Relaxed structures from a DFT study of an ordered monolayer of the carboxylic acid C9H18O2 (R-COOH → RCOO* + H*, R = octyl, H* on a surface anion) on bare hexagonal La2O3(0001)

They can include metastable forms, forms that only their symmetry keeps from distorting, and reference structures, such as a clean host or a free molecule. Many lattices were held, and may come from another functional. Learned potentials proposed many of the starting structures, and made any amorphous part.

A slab (18 C, 36 H, 12 La and 22 O atoms), relaxed in rev-vdW-DF2 with the first 15 atoms held:
88
Lattice="-5.893 -3.4023 0 0 -6.8046 0 0 0 42" pbc="T T F"
O -1.966 -5.671 1
O -3.93 -2.269 1
O -0.001 -2.269 1
La -3.93 -4.537 1.603
La -0.001 -4.537 1.603
La -1.965 -1.135 1.603
O -3.931 -6.804 3.106
O -0.002 -6.804 3.106
O -1.966 -3.402 3.106
La -1.969 -5.674 4.585
La -3.933 -2.271 4.585
La -0.005 -2.271 4.585
O -3.933 -4.539 5.241
O -0.004 -4.539 5.241
O -1.968 -1.137 5.241
O -2.038 -5.689 7.044
O -5.885 -5.607 7.044
O -3.888 -2.311 7.061
La -5.878 -7.975 7.693
La -1.968 -7.934 7.719
La -3.939 -4.545 7.717
O -1.597 -3.35 9.008
O -0.269 -6.565 9.32
O -4.262 -6.982 9.356
H -2.335 -3.536 9.658
O -3.704 -4.276 10.28
La -5.824 -5.506 10.695
La -2.105 -5.926 10.87
O -2.125 -1.409 10.924
La -4.256 -8.914 10.999
O -0.484 -4.299 11.652
O -4.116 -6.441 12.51
O 0 -0.349 12.464
H -0.591 -4.258 12.624
O -2.359 -5.434 13.448
C -3.405 -6.131 13.555
C -5.333 -3.356 13.567
O -4.325 -2.6 13.553
H -1.139 -7.245 14.73
H -3.434 -7.746 14.89
H -4.914 -6.834 14.898
C -3.817 -6.707 14.89
C -0.047 -0.438 14.864
H -5.657 -4.903 14.967
H -0.054 -5.436 16.049
C -5.525 -9.86 16.104
C -3.323 -5.952 16.12
H -2.228 -5.85 16.075
H -3.706 -4.919 16.112
H -4.429 -2.925 16.107
H -3.317 -7.679 17.424
H -1.176 -7.268 17.393
H -4.836 -6.793 17.424
C -3.736 -6.654 17.413
H -5.562 -4.76 17.429
C -0.08 -0.334 17.397
H -0.088 -5.366 18.645
C -5.554 -9.79 18.66
C -3.312 -5.917 18.684
H -2.217 -5.778 18.683
H -3.734 -4.898 18.679
H -4.455 -2.842 18.655
H -4.837 -6.788 19.945
C -0.075 -0.294 19.948
H -3.314 -7.67 19.951
H -1.169 -7.242 19.955
C -3.738 -6.646 19.957
H -5.543 -4.714 19.958
C -5.543 -9.759 21.214
H -0.078 -5.335 21.203
H -4.444 -2.811 21.204
C -3.337 -5.944 21.256
H -2.243 -5.804 21.28
H -3.761 -4.925 21.274
H -4.885 -6.855 22.45
H -3.365 -7.738 22.453
H -1.151 -7.208 22.513
C -3.789 -6.717 22.496
H -5.526 -4.679 22.513
C -0.058 -0.26 22.506
C -5.519 -9.716 23.764
C -3.412 -6.063 23.824
H -0.068 -5.304 23.797
H -4.424 -2.786 23.797
H -2.322 -5.957 23.925
H -3.848 -5.058 23.915
H -3.769 -6.66 24.678
H -5.824 -3.441 24.68

A slab (18 C, 36 H, 12 La and 22 O atoms), relaxed in rev-vdW-DF2 with the first 15 atoms held:
88
Lattice="-5.893 -3.4023 0 0 -6.8046 0 0 0 42" pbc="T T F"
O -1.966 -5.671 1
O -3.93 -2.269 1
O -0.001 -2.269 1
La -3.93 -4.537 1.603
La -0.001 -4.537 1.603
La -1.965 -1.135 1.603
O -3.931 -6.804 3.106
O -0.002 -6.804 3.106
O -1.966 -3.402 3.106
La -1.969 -5.674 4.585
La -3.933 -2.271 4.585
La -0.005 -2.271 4.585
O -3.933 -4.539 5.241
O -0.004 -4.539 5.241
O -1.968 -1.137 5.241
O -1.953 -5.645 7.049
O -3.987 -9.06 7.054
O -5.865 -5.715 7.054
La -3.933 -4.516 7.716
La -0.034 -4.548 7.689
La -1.935 -1.177 7.731
O -3.488 -6.651 9.126
O -2.338 -3.24 9.313
O -0.2 -0.314 9.424
H -4.308 -6.961 9.62
O -5.667 -7.687 10.134
La -1.872 -5.505 10.791
La -4.016 -2.468 10.888
La -0.162 -2.162 11.112
O -4.004 -4.737 11.305
O -2.251 -7.737 11.694
O -1.745 -3.624 12.479
O -0.054 -6.204 12.639
H -2.292 -7.86 12.678
O -4.835 -7.693 12.981
C -5.449 -8.702 13.439
C -2.256 -3.428 13.678
H -3.906 -4.715 13.854
H -2.381 -5.548 13.973
O -2.265 -2.304 14.217
C -2.903 -4.639 14.318
C -5.548 -8.896 14.937
H -1.323 -6.882 14.976
H -5.657 -4.247 14.998
H -4.512 -8.805 15.313
H -0.176 -4.602 15.336
C -0.316 -6.787 15.406
C -3.015 -4.625 15.838
H -3.207 -6.775 15.94
H -4.737 -5.925 15.917
H -3.553 -3.72 16.164
C -3.719 -5.884 16.345
H -2.011 -4.545 16.29
C -0.403 -6.918 16.929
H -0.604 -2.267 16.941
H -2.128 -1.417 16.923
H -0.925 -6.038 17.349
H -5.282 -3.484 17.368
C -1.121 -1.392 17.372
H -4.008 -8.136 17.914
H -5.533 -7.27 17.916
C -3.795 -5.987 17.868
C -4.514 -7.251 18.342
H -2.776 -5.961 18.292
H -4.303 -5.096 18.278
H -1.459 -3.714 18.865
H -2.977 -2.837 18.865
C -1.228 -1.561 18.888
H -1.739 -7.488 19.324
C -1.964 -2.836 19.306
H -0.217 -1.557 19.336
H -4.831 -9.547 19.855
C -4.599 -7.401 19.862
H -0.452 -5.267 19.858
C -5.333 -8.67 20.298
H -3.582 -7.395 20.292
H -5.1 -6.517 20.293
C -2.068 -3.018 20.822
H -2.303 -5.193 20.858
H -3.836 -4.306 20.858
C -2.805 -4.291 21.243
H -1.054 -3.017 21.256
H -2.57 -2.138 21.258
C -5.434 -8.849 21.813
H -0.08 -6.374 22.072
H -4.439 -8.902 22.28
H -0.079 -4.609 22.283
H -2.858 -4.384 22.339

A slab (18 C, 36 H, 12 La and 22 O atoms), relaxed in rev-vdW-DF2 with the first 15 atoms held:
88
Lattice="-5.893 -3.4023 0 0 -6.8046 0 0 0 42" pbc="T T F"
O -1.966 -5.671 1
O -3.93 -2.269 1
O -0.001 -2.269 1
La -3.93 -4.537 1.603
La -0.001 -4.537 1.603
La -1.965 -1.135 1.603
O -3.931 -6.804 3.106
O -0.002 -6.804 3.106
O -1.966 -3.402 3.106
La -1.969 -5.674 4.585
La -3.933 -2.271 4.585
La -0.005 -2.271 4.585
O -3.933 -4.539 5.241
O -0.004 -4.539 5.241
O -1.968 -1.137 5.241
O -3.98 -9.077 7.048
O -1.902 -5.628 7.03
O -0.036 -2.318 7.072
La -5.858 -7.937 7.71
La -2.018 -7.915 7.713
La -3.939 -4.581 7.719
O -3.575 -6.566 9.124
O -2.444 -3.316 9.442
O -0.215 -0.45 9.433
O -5.849 -7.999 10.23
La -1.993 -5.704 10.697
La -0.321 -2.404 10.785
La -4.127 -2.523 10.962
O -4.187 -4.918 11.643
O -2.302 -7.894 11.67
O -1.927 -3.797 12.392
H -2.152 -7.795 12.634
H -4.125 -4.973 12.618
O -0.427 -6.349 12.952
O -4.33 -8.842 13.423
C -1.319 -3.364 13.447
O -0.22 -2.744 13.36
C -5.431 -9.372 13.795
H -2.388 -5.648 14.462
H -3.84 -4.638 14.456
C -1.991 -3.534 14.781
H -2.611 -2.626 14.91
C -2.863 -4.78 14.95
C -5.638 -9.526 15.302
H -1.531 -7.347 15.367
H -0.036 -1.452 15.369
H -0.247 -5.203 15.647
H -1.213 -3.489 15.556
H -4.638 -2.683 15.763
C -0.511 -0.551 15.787
H -3.359 -7.204 16.297
H -4.86 -6.3 16.285
C -3.087 -5.06 16.434
C -3.862 -6.334 16.756
H -2.103 -5.103 16.935
H -3.596 -4.193 16.895
C -0.572 -0.643 17.321
H -2.312 -1.929 17.423
H -0.782 -2.788 17.462
H -1.06 -6.546 17.73
H -5.439 -4.023 17.728
C -1.292 -1.889 17.846
H -5.733 -7.825 18.241
H -4.207 -8.692 18.251
C -3.989 -6.538 18.264
C -4.719 -7.812 18.681
H -2.98 -6.535 18.713
H -4.5 -5.664 18.707
H -1.596 -4.148 19.436
H -3.117 -3.278 19.435
C -1.374 -1.995 19.374
H -0.356 -1.971 19.801
H -1.88 -1.104 19.784
C -2.097 -3.258 19.856
C -4.818 -7.967 20.198
H -0.682 -5.852 20.229
H -5.045 -3.329 20.235
C -5.549 -9.236 20.624
H -3.804 -7.956 20.63
H -5.323 -7.083 20.62
C -2.174 -3.392 21.381
H -2.407 -5.566 21.49
H -3.942 -4.678 21.496
H -5.609 -9.332 21.721
H -1.152 -3.38 21.802
H -2.675 -2.501 21.802
C -2.902 -4.653 21.855
H -2.929 -4.708 22.955

A slab (18 C, 36 H, 16 La and 28 O atoms), relaxed in rev-vdW-DF2 with the first 20 atoms held:
98
Lattice="3.9286 6.8046 0 -3.9286 6.8046 0 0 0 42" pbc="T T F"
O -0.001 4.536 1
O -1.966 7.938 1
O 1.963 7.938 1
O -0.001 11.341 1
La -0.001 2.267 1.603
La -1.965 5.67 1.603
La 1.963 5.67 1.603
La -0.001 9.072 1.603
O 1.962 3.402 3.106
O -0.002 6.805 3.106
O 3.926 6.805 3.106
O 1.962 10.207 3.106
La -0.005 4.533 4.585
La -1.969 7.936 4.585
La 1.96 7.936 4.585
La -0.005 11.338 4.585
O -0.004 2.265 5.241
O -1.969 5.668 5.241
O 1.96 5.668 5.241
O -0.004 9.07 5.241
O -1.974 7.908 6.959
O 1.955 7.908 6.958
O 0.001 4.578 7.244
O 0 11.384 7.247
La -0.008 2.215 7.707
La -0.008 9.02 7.708
La -1.96 5.749 7.757
La 1.967 5.75 7.758
O 0.019 0.382 9.248
O 0.024 7.182 9.243
O -2.057 9.687 9.385
O 1.87 9.688 9.385
O -1.868 5.468 10.271
O 2.061 5.465 10.277
La 0.092 4.351 10.672
La 1.907 7.75 10.72
La -2.024 7.751 10.72
La 0.094 11.155 10.672
O -0.105 2.174 11.772
O -0.106 8.981 11.773
O 0.462 6.239 12.548
O -3.46 6.235 12.551
H 0.096 2.349 12.713
H 0.094 9.142 12.716
O 1.386 4.242 12.97
O 1.409 11.048 12.964
C -2.761 5.447 13.296
C 1.155 5.449 13.296
H -1.353 7.82 13.944
H 2.559 7.83 13.933
H -3.022 7.972 14.516
H 0.893 7.974 14.519
C -2.225 5.962 14.618
C 1.7 5.968 14.613
C -2.058 7.476 14.723
C 1.86 7.481 14.717
H -1.276 5.44 14.819
H 2.654 5.45 14.804
H -2.927 5.608 15.399
H 1.009 5.609 15.401
H -0.648 2.977 15.505
H -0.639 9.772 15.514
H 1.614 3.113 16.04
H 1.609 9.921 16.041
C -1.549 7.894 16.102
C 2.379 7.899 16.092
C -1.366 2.602 16.261
H -0.592 7.38 16.312
H 3.339 7.387 16.295
C -1.363 9.401 16.268
H -2.255 7.529 16.874
H 1.679 7.532 16.869
H 0.001 4.877 17.149
H 0.011 11.673 17.148
C -0.886 2.974 17.666
H -1.671 4.993 17.697
H 2.263 4.996 17.678
C -0.89 9.778 17.673
H 0.073 2.462 17.87
C -0.714 4.474 17.893
H 0.068 9.265 17.886
C -0.713 11.28 17.888
H -1.61 9.385 18.418
H 2.327 9.377 18.412
H -3.232 6.735 18.764
H 0.68 6.735 18.77
C -0.222 4.822 19.298
H 2.954 6.891 19.339
C -0.235 11.641 19.295
H -0.976 6.869 19.393
H 0.728 4.29 19.487
C -0.026 6.323 19.509
H 0.709 11.107 19.503
C -0.034 13.144 19.49
H -0.939 4.431 20.042
H -0.964 11.264 20.036
H 0.37 6.548 20.511
H -3.592 6.576 20.5

A slab (18 C, 36 H, 16 La and 28 O atoms), relaxed in rev-vdW-DF2 with the first 20 atoms held:
98
Lattice="3.9286 6.8046 0 -3.9286 6.8046 0 0 0 42" pbc="T T F"
O -0.001 4.536 1
O -1.966 7.938 1
O 1.963 7.938 1
O -0.001 11.341 1
La -0.001 2.267 1.603
La -1.965 5.67 1.603
La 1.963 5.67 1.603
La -0.001 9.072 1.603
O 1.962 3.402 3.106
O -0.002 6.805 3.106
O 3.926 6.805 3.106
O 1.962 10.207 3.106
La -0.005 4.533 4.585
La -1.969 7.936 4.585
La 1.96 7.936 4.585
La -0.005 11.338 4.585
O -0.004 2.265 5.241
O -1.969 5.668 5.241
O 1.96 5.668 5.241
O -0.004 9.07 5.241
O -1.974 7.91 6.959
O 1.954 7.906 6.958
O 0 4.577 7.224
O -0.004 11.386 7.27
La -0.01 2.218 7.713
La -1.952 5.751 7.745
La -0.006 9.02 7.702
La 1.957 5.751 7.768
O 0.039 7.2 9.237
O -0.003 0.372 9.259
O -2.07 9.681 9.377
O 1.889 9.694 9.393
O -1.857 5.49 10.23
O 2.035 5.446 10.314
La 0.106 11.168 10.625
La 0.058 4.337 10.72
La 1.9 7.744 10.726
La -2.022 7.76 10.712
O -0.087 2.126 11.782
O -0.123 9.025 11.772
O -3.459 6.144 12.548
O 0.456 6.303 12.56
H 0.061 2.357 12.721
H 0.091 9.117 12.72
O -2.302 4.245 12.844
O 1.187 4.248 13.073
C -2.676 5.393 13.247
C 1.073 5.484 13.342
H -1.299 7.741 13.94
H 2.6 7.822 13.952
H -2.982 7.915 14.468
H 0.935 8.028 14.525
C -2.208 5.896 14.599
C 1.672 5.996 14.637
C -2.029 7.411 14.703
C 1.884 7.502 14.732
H 2.614 5.448 14.803
H -1.28 5.361 14.858
H -2.964 5.562 15.338
H 0.992 5.661 15.446
H -0.583 2.969 15.539
H -0.6 9.695 15.506
H 1.652 3.066 16.015
C -1.546 7.833 16.09
C 2.403 7.907 16.11
H 1.669 9.939 16.058
C -1.316 2.604 16.286
H -0.601 7.306 16.327
H 3.351 7.375 16.318
C -1.337 9.338 16.253
H -2.275 7.486 16.848
H 1.69 7.55 16.88
H 0.08 11.582 17.148
H 0.098 4.838 17.201
C -0.85 2.961 17.698
H 2.332 4.944 17.672
H -1.584 4.999 17.711
C -0.867 9.707 17.661
H 0.094 2.425 17.917
C -0.645 4.456 17.929
H 0.076 9.172 17.882
C -0.658 11.204 17.883
H -1.602 9.331 18.4
H 2.342 9.382 18.431
H -3.133 6.623 18.778
H 0.791 6.682 18.833
C -0.175 4.795 19.344
C -0.176 11.545 19.294
H 3.059 6.81 19.363
H -0.878 6.862 19.412
H 0.756 10.988 19.5
C 0.06 13.041 19.502
H 0.757 4.24 19.556
C 0.054 6.291 19.555
H -0.914 11.178 20.03
H -0.919 4.425 20.074
H -3.488 6.453 20.513
H 0.43 6.509 20.567

A slab (18 C, 36 H, 16 La and 28 O atoms), relaxed in rev-vdW-DF2 with the first 20 atoms held:
98
Lattice="-7.8573 0 0 0 -6.8046 0 0 0 42" pbc="T T F"
O -5.894 -5.671 1
O -1.966 -5.671 1
O -3.93 -2.268 1
O -0.001 -2.268 1
La -3.93 -4.537 1.603
La -0.001 -4.537 1.603
La -5.894 -1.135 1.603
La -1.965 -1.135 1.603
O -5.895 -3.402 3.106
O -1.966 -3.402 3.106
O -3.931 0 3.106
O -0.002 0 3.106
La -5.898 -5.674 4.585
La -1.969 -5.674 4.585
La -3.933 -2.271 4.585
La -0.005 -2.271 4.585
O -3.933 -4.539 5.241
O -0.004 -4.539 5.241
O -5.897 -1.137 5.241
O -1.969 -1.137 5.241
O -2.05 -5.627 7.009
O -7.83 -2.218 6.999
O -5.839 -5.742 7.163
O -3.928 -2.312 7.161
La -0.047 -4.522 7.687
La -5.907 -1.209 7.733
La -3.933 -4.553 7.752
La -1.913 -1.078 7.751
O -0.267 -6.481 9.286
O -6.431 -3.712 9.293
O -1.596 -3.131 9.425
O -3.397 -0.156 9.434
O -5.86 -1.171 10.189
O -3.96 -4.368 10.351
La -5.847 -5.682 10.54
La -1.941 -5.521 10.754
La -7.705 -2.381 10.811
La -3.743 -2.106 10.86
O -1.637 -0.906 11.802
O -7.564 -4.639 11.857
O -2.371 -3.433 12.577
O -4.751 -0.145 12.626
H -0.078 -4.809 12.748
O -5.594 -2.22 12.82
H -1.781 -0.831 12.767
C -5.533 -0.995 13.188
O -1.887 -5.393 13.523
C -2.384 -4.226 13.591
H -7.502 -0.589 13.878
H -6.254 -5.203 14.054
C -6.473 -0.54 14.293
H -2.998 -1.61 14.414
H -4.123 -3.823 14.715
C -6.214 -5.955 14.864
C -3.03 -3.733 14.868
H -6.447 -1.31 15.085
C -2.702 -2.283 15.239
H -5.184 -5.91 15.26
H -1.608 -2.164 15.368
H -0.384 -5.742 15.593
H -7.276 -3.459 15.601
H -2.755 -4.419 15.684
C -7.21 -5.588 15.964
H -3.367 -6.546 16.11
C -7.052 -4.145 16.443
H -4.517 -1.992 16.364
C -3.427 -1.861 16.517
H -5.992 -3.96 16.709
H -7.077 -6.274 16.823
C -3.157 -0.423 16.956
H -2.082 -0.295 17.185
H -3.155 -2.551 17.339
H -0.194 -1.66 17.336
H -1.138 -3.976 17.386
C -0.075 -3.8 17.642
H -4.068 -4.705 17.782
H -5.069 -0.204 17.937
C -7.754 -2.366 18.136
C -3.999 -0.027 18.171
H -6.679 -2.176 18.323
H -7.701 -4.499 18.47
C -3.826 -5.383 18.623
H -2.765 -5.193 18.875
H -3.76 -0.701 19.016
H -0.765 -6.695 19.15
H -1.763 -2.227 19.217
C -0.687 -2.056 19.408
H -4.801 -2.881 19.454
H -5.763 -5.225 19.562
C -4.707 -5.027 19.822
C -0.471 -0.63 19.914
H -0.398 -2.778 20.195
H -7.267 -0.454 20.154
C -4.553 -3.575 20.273
H -3.517 -3.363 20.585
H -4.467 -5.707 20.661
H -1.06 -0.425 20.822
H -5.215 -3.338 21.122

A slab (16 La and 24 O atoms), relaxed in rev-vdW-DF2 with the first 20 atoms held:
40
Lattice="3.9286 6.8046 0 -3.9286 6.8046 0 0 0 42" pbc="T T F"
O -0.001 4.536 1
O -1.966 7.938 1
O 1.963 7.938 1
O -0.001 11.341 1
La -0.001 2.267 1.603
La -1.965 5.67 1.603
La 1.963 5.67 1.603
La -0.001 9.072 1.603
O 1.962 3.402 3.106
O -0.002 6.805 3.106
O 3.926 6.805 3.106
O 1.962 10.207 3.106
La -0.005 4.533 4.585
La -1.969 7.936 4.585
La 1.96 7.936 4.585
La -0.005 11.338 4.585
O -0.004 2.265 5.241
O -1.969 5.668 5.241
O 1.96 5.668 5.241
O -0.004 9.07 5.241
O -0.004 4.532 7.022
O -1.968 7.938 7.032
O 1.959 7.938 7.034
O -0.004 11.336 7.024
La -0.004 2.27 7.689
La -1.968 5.666 7.689
La 1.96 5.665 7.689
La -0.006 9.074 7.689
O -1.965 3.414 9.169
O 1.959 3.41 9.165
O -0.008 6.786 9.178
O -0.002 13.593 9.177
La -0.007 4.539 10.684
La -1.969 7.932 10.682
La 1.96 7.934 10.68
La -0.006 11.344 10.682
O -0.005 2.265 11.284
O -1.971 5.671 11.31
O 1.959 5.672 11.303
O -0.004 9.07 11.282

A slab (18 C, 36 H, 20 La and 34 O atoms), relaxed in rev-vdW-DF2 with the first 25 atoms held:
108
Lattice="-9.8216 3.4023 0 0 -6.8046 0 0 0 42" pbc="T T F"
O -1.966 -5.671 1
O -7.859 -2.269 1
O -3.93 -2.269 1
O -0.001 -2.269 1
O -5.894 1.134 1
La -3.93 -4.537 1.603
La -0.001 -4.537 1.603
La -5.894 -1.135 1.603
La -1.965 -1.135 1.603
La -7.858 2.267 1.603
O -5.895 -3.402 3.106
O -1.966 -3.402 3.106
O -7.859 0 3.106
O -3.931 0 3.106
O -0.002 0 3.106
La -1.969 -5.674 4.585
La -7.862 -2.271 4.585
La -3.933 -2.271 4.585
La -0.005 -2.271 4.585
La -5.898 1.131 4.585
O -3.933 -4.539 5.241
O -0.004 -4.539 5.241
O -5.897 -1.137 5.241
O -1.968 -1.137 5.241
O -7.861 2.265 5.241
O -1.99 -5.707 6.998
O -7.834 -2.298 7.009
O -5.97 1.151 7.05
O -3.86 -2.274 7.11
O -0.003 -2.224 7.174
La -3.946 -4.584 7.699
La -0.004 -4.564 7.689
La -5.873 -1.129 7.697
La -1.943 -1.088 7.765
La -7.885 2.319 7.757
O -0.011 -6.311 9.172
O -4.288 0.076 9.3
O -2.141 -3.88 9.389
O -5.6 -3.41 9.364
O -7.571 -0.474 9.397
O -1.907 -1.264 10.281
O -8.064 2.125 10.255
La -3.849 -2.427 10.641
La -1.793 -5.767 10.744
La -7.876 -2.364 10.727
La -6.006 1.071 10.703
La -0.023 -2.466 11.102
O -9.743 -1.285 11.589
O -3.898 -4.734 11.748
O -5.713 -1.178 11.789
O -6.663 -3.857 12.643
H -3.881 -4.461 12.687
H -5.905 -1.404 12.72
O -2.321 -2.5 12.842
O -0.909 -0.755 12.932
O -7.774 1.012 12.87
C -2.006 -1.326 13.253
H -3.818 -0.256 13.302
C -7.442 2.17 13.307
H -8.827 -2.294 13.95
C -3.051 -0.559 14.048
H -1.953 -5.492 14.166
H -4.399 -4.986 14.511
H -7.174 -2.145 14.58
C -7.971 2.644 14.643
C -8.146 -2.646 14.748
H -3.568 -1.276 14.71
C -2.581 0.674 14.815
H -8.921 2.122 14.837
C -3.765 -5.326 15.357
H -9.679 -0.419 15.424
H -7.255 2.289 15.412
H -2.635 -3.501 15.625
H -5.042 -2.857 15.673
H -1.927 0.362 15.651
H -8.028 -0.168 15.995
H -4.419 0.818 15.957
C -8.705 -2.223 16.105
C -3.363 -4.113 16.194
C -8.962 -0.721 16.213
H -9.649 -2.766 16.294
C -4.56 -3.248 16.592
H -8.009 -2.54 16.907
H -0.725 -1.947 16.904
H -5.821 -0.789 16.9
H -2.833 -4.454 17.105
H -5.323 -3.881 17.086
H -3.399 -1.476 17.054
C -4.203 -2.083 17.516
H -8.922 1.776 17.526
C -9.5 -0.312 17.585
C -0.012 -2.228 17.706
H -0.587 -4.306 17.808
C -5.394 -1.182 17.844
H -6.195 -1.792 18.302
H -4.256 0.618 18.335
H -8.762 -0.585 18.365
H -1.676 -0.075 18.391
H -3.775 -2.481 18.456
C -5.04 -0.022 18.774
H -5.916 0.613 18.98
H -0.065 -6.545 19.061
C -0.607 -1.854 19.064
H -1.508 -2.469 19.242
C -0.96 -0.372 19.177
H -4.657 -0.392 19.74
H -9.713 1.275 19.861
H -1.417 -0.132 20.15

A slab (18 C, 36 H, 20 La and 34 O atoms), relaxed in rev-vdW-DF2 with the first 25 atoms held:
108
Lattice="-9.8216 3.4023 0 0 -6.8046 0 0 0 42" pbc="T T F"
O -1.966 -5.671 1
O -7.859 -2.269 1
O -3.93 -2.269 1
O -0.001 -2.269 1
O -5.894 1.134 1
La -3.93 -4.537 1.603
La -0.001 -4.537 1.603
La -5.894 -1.135 1.603
La -1.965 -1.135 1.603
La -7.858 2.267 1.603
O -5.895 -3.402 3.106
O -1.966 -3.402 3.106
O -7.859 0 3.106
O -3.931 0 3.106
O -0.002 0 3.106
La -1.969 -5.674 4.585
La -7.862 -2.271 4.585
La -3.933 -2.271 4.585
La -0.005 -2.271 4.585
La -5.898 1.131 4.585
O -3.933 -4.539 5.241
O -0.004 -4.539 5.241
O -5.897 -1.137 5.241
O -1.968 -1.137 5.241
O -7.861 2.265 5.241
O -0.088 -2.324 6.99
O -5.827 1.054 6.983
O -1.942 -5.61 7.115
O -3.945 -2.233 7.065
O -7.861 -2.236 7.177
La -3.991 -4.495 7.723
La -9.797 -1.091 7.718
La -5.884 -1.132 7.746
La -1.95 -1.09 7.748
La -7.863 2.183 7.669
O -6.031 -3.865 9.155
O -7.826 0.305 9.165
O -9.789 2.928 9.268
O -3.571 0.254 9.444
O -2.39 -3.112 9.517
O -5.769 -1.323 10.28
O -9.814 -1.189 10.253
La -7.837 -2.429 10.502
La -6.052 1.066 10.687
La -2.019 -5.383 10.762
La -9.671 1.128 10.816
La -3.772 -2.017 11.011
O -7.849 2.34 11.527
O -4.159 -4.397 11.736
O -1.703 -0.713 11.856
O -7.561 -0.663 12.404
O -1.377 -3.653 12.615
H -4.256 -4.521 12.701
H -1.884 -0.986 12.781
O -5.423 -0.187 12.922
H -6.149 -3.007 13.018
C -6.461 -0.921 13.027
C -2.105 -3.326 13.631
O -3.005 -2.433 13.574
C -6.356 -2.229 13.79
H -8.498 -2.545 13.938
H -2.846 0.882 14.107
H -7.487 2.028 14.113
H -5.463 -2.195 14.432
C -7.596 -2.673 14.566
H -3.994 -4.813 14.884
C -1.935 -4.111 14.913
C -2.977 -5.244 14.973
H -0.918 -4.532 14.956
C -7.48 -4.131 15.012
H -7.725 -2.016 15.444
H -3.738 -1.048 15.406
H -6.501 -4.286 15.507
H -8.719 0.138 15.503
H -9.577 2.43 15.519
H -2.085 -3.434 15.77
C -8.584 2.242 15.977
H -4.931 0.012 16.162
C -3.91 -0.402 16.285
C -2.894 0.74 16.26
H -1.872 0.325 16.366
C -8.478 0.77 16.379
H -4.581 -3.066 16.643
H -7.425 0.54 16.637
H -8.542 2.875 16.885
H -9.612 -1.691 17.035
H -3.046 -5.397 17.131
H -0.597 -2.732 17.343
H -5.848 -2.063 17.359
C -4.816 -2.434 17.522
C -3.852 -1.247 17.557
C -9.369 0.39 17.562
H -2.818 -1.621 17.702
C -9.307 -1.097 17.915
H -5.528 1.675 17.864
H -8.255 -1.375 18.118
H -4.072 -0.617 18.44
H -9.075 0.99 18.445
H -6.793 -4.126 18.608
C -5.753 -4.476 18.724
C -4.783 -3.296 18.784
H -1.414 -4.624 18.924
H -3.753 -3.668 18.943
C -0.357 -4.876 19.111
H -0.306 -5.956 19.327
H -5.706 1.712 19.635
H -5.016 -2.665 19.662
H -0.042 -4.336 20.019

A slab (18 C, 36 H, 20 La and 34 O atoms), relaxed in rev-vdW-DF2 with the first 25 atoms held:
108
Lattice="-9.8216 3.4023 0 0 -6.8046 0 0 0 42" pbc="T T F"
O -1.966 -5.671 1
O -7.859 -2.269 1
O -3.93 -2.269 1
O -0.001 -2.269 1
O -5.894 1.134 1
La -3.93 -4.537 1.603
La -0.001 -4.537 1.603
La -5.894 -1.135 1.603
La -1.965 -1.135 1.603
La -7.858 2.267 1.603
O -5.895 -3.402 3.106
O -1.966 -3.402 3.106
O -7.859 0 3.106
O -3.931 0 3.106
O -0.002 0 3.106
La -1.969 -5.674 4.585
La -7.862 -2.271 4.585
La -3.933 -2.271 4.585
La -0.005 -2.271 4.585
La -5.898 1.131 4.585
O -3.933 -4.539 5.241
O -0.004 -4.539 5.241
O -5.897 -1.137 5.241
O -1.968 -1.137 5.241
O -7.861 2.265 5.241
O -1.993 -5.702 6.995
O -7.834 -2.295 7.004
O -5.966 1.149 7.049
O -3.863 -2.276 7.113
O -9.819 1.174 7.193
La -3.949 -4.586 7.704
La -0.006 -4.573 7.694
La -5.878 -1.131 7.703
La -1.943 -1.084 7.754
La -7.876 2.326 7.756
O -0.008 -6.317 9.185
O -4.309 0.077 9.3
O -2.095 -3.888 9.406
O -5.595 -3.407 9.352
O -7.598 -0.489 9.421
O -1.921 -1.258 10.232
O -8.047 2.124 10.237
La -3.849 -2.419 10.629
La -6.009 1.064 10.718
La -1.795 -5.781 10.769
La -7.886 -2.377 10.761
La -0.035 -2.504 10.974
O -9.755 -1.304 11.607
O -3.932 -4.713 11.738
O -5.676 -1.189 11.814
H -3.867 -4.429 12.672
O -6.752 -3.872 12.697
O -2.282 -2.568 12.763
H -5.876 -1.364 12.755
O -7.759 0.93 12.829
O -0.841 -0.846 12.853
C -1.823 -1.515 13.332
C -7.484 2.08 13.32
H -3.604 0.562 13.702
H -9.051 -2.566 14.017
H -2.035 -5.73 14.37
C -2.475 -1.036 14.613
C -2.915 0.43 14.558
H -7.457 -2.257 14.729
C -8.025 2.453 14.687
C -8.373 -2.868 14.836
H -3.332 -1.69 14.834
H -8.903 1.817 14.887
H -4.655 -4.218 15.017
H -1.737 -1.163 15.427
H -7.253 2.165 15.431
H -0.33 -4.237 15.525
H -3.085 -3.855 15.752
C -3.625 0.86 15.842
C -4.001 -4.463 15.879
H -4.536 0.246 15.976
C -9.038 -2.571 16.179
H -8.576 -0.456 16.225
H -0.108 -6.621 16.294
C -9.46 -1.112 16.346
H -5.688 -2.294 16.428
H -2.973 0.634 16.709
H -8.354 -2.853 17.004
H -1.448 -2.521 17.09
C -4.704 -4.072 17.18
H -4.122 -1.989 17.193
H -5.631 -4.669 17.288
C -5.048 -2.587 17.285
C -0.3 -4.245 17.698
H -1.179 -4.91 17.812
H -6.783 -0.451 17.837
H -9.687 1.277 17.777
C -0.739 -2.796 17.895
H -4.061 -4.356 18.036
H -9.422 -1.126 18.509
C -5.756 -2.223 18.592
H -2.577 -0.796 18.647
H -5.235 -0.103 18.642
H -6.664 -2.846 18.696
C -6.131 -0.744 18.679
C -1.4 -2.532 19.249
H -0.989 -0.39 19.336
H -2.271 -3.204 19.364
H -5.103 -2.492 19.443
C -1.845 -1.08 19.422
H -6.668 -0.514 19.613
H -0.696 -2.805 20.056
H -2.316 -0.911 20.403
